TiTa2Co4RuB2 (P4/mbm) by r²SCAN => net moment 0.39 μB/atom
HgSrO2 (#166) by the Bethe-Salpeter equation (on r2SCAN's bands) => binding energy of the lowest singlet exciton by the Bethe-Salpeter equation 1.226 eV, height of the lowest singlet exciton above the lowest triplet 440.5 meV